Calculated properties

* intermetallic Ca2MgSn8 (space group P4/mmm): DFT-r2SCAN formation energy from the elements -0.23 eV per atom